{"compound": "RbNbCl6", "space_group": "R-3, rhombohedral", "method": "LDA", "remark": "doubtful", "mean electron mass [electron masses]": 2.28}
{"compound": "Sn3Ge3N8", "space_group": "Imm2, orthorhombic", "method": "HSE06", "mean electron mass [electron masses]": 0.17}